PdRhZrMg (F-43m, no. 216) by DFT-r2SCAN → imaginary dielectric function ε_2 (interband only) at 3 eV 13, imaginary dielectric function ε_2 (interband only) at 5 eV 10
Ru2TcHf3 (P4/mmm, no. 123) by DFT-r2SCAN → imaginary dielectric function ε_2 (interband only) at 3 eV 19, imaginary dielectric function ε_2 (interband only) at 5 eV 14
LaYIn2 (Fm-3m) by DFT-r2SCAN → imaginary dielectric function ε_2 (interband only) at 0.5 eV 13, imaginary dielectric function ε_2 (interband only) at 0.75 eV 25, imaginary dielectric function ε_2 (interband only) at 1 eV 33, imaginary dielectric function ε_2 (interband only) at 1.25 eV 51, imaginary dielectric function ε_2 (interband only) at 1.5 eV 36, imaginary dielectric function ε_2 (interband only) at 2 eV 23
GaZnRh2 (P4/mmm, no. 123) by DFT-r2SCAN → imaginary dielectric function ε_2 (interband only) at 0.5 eV 13, imaginary dielectric function ε_2 (interband only) at 0.75 eV 13, imaginary dielectric function ε_2 (interband only) at 1 eV 14, imaginary dielectric function ε_2 (interband only) at 1.25 eV 14, imaginary dielectric function ε_2 (interband only) at 1.5 eV 15, imaginary dielectric function ε_2 (interband only) at 2 eV 15
Zr8C3ON3 (R-3m, no. 166) by DFT-r2SCAN → imaginary dielectric function ε_2 (interband only) at 3 eV 7.1, imaginary dielectric function ε_2 (interband only) at 5 eV 7.2
Al4CoSr (Pmma, no. 51) by DFT-r2SCAN → imaginary dielectric function ε_2 (interband only) at 0.5 eV 16, imaginary dielectric function ε_2 (interband only) at 0.75 eV 14, imaginary dielectric function ε_2 (interband only) at 1 eV 16, imaginary dielectric function ε_2 (interband only) at 1.25 eV 21, imaginary dielectric function ε_2 (interband only) at 1.5 eV 24, imaginary dielectric function ε_2 (interband only) at 2 eV 25
Ta3La2Si4 (P21/c, no. 14) by DFT-r2SCAN → imaginary dielectric function ε_2 (interband only) at 3 eV 15, imaginary dielectric function ε_2 (interband only) at 5 eV 11
Heusler MnCo2Sb by DFT-r2SCAN → imaginary dielectric function ε_2 (interband only) at 0.5 eV 7.1, imaginary dielectric function ε_2 (interband only) at 0.75 eV 1.8, imaginary dielectric function ε_2 (interband only) at 1 eV 0.67, imaginary dielectric function ε_2 (interband only) at 1.25 eV 0.65, imaginary dielectric function ε_2 (interband only) at 1.5 eV 1.7, imaginary dielectric function ε_2 (interband only) at 2 eV 7.0